{"formula": "Tl2Se", "sg": "P-3m1", "case": "on the lattice of In2Se", "xc": "WC", "remark": "doubtful", "⟨v_F⟩ [10⁵ m/s]": 7.877}
{"formula": "dicopper selenide", "sg": "P3̄m1, trigonal", "xc": "WC", "remark": "doubtful", "⟨v_F⟩ [10⁵ m/s]": 4.600}
{"formula": "bismuth monotelluride", "sg": "Fm3̄m, cubic", "xc": "WC+SOC", "remark": "doubtful", "⟨v_F⟩ [10⁵ m/s]": 10.89}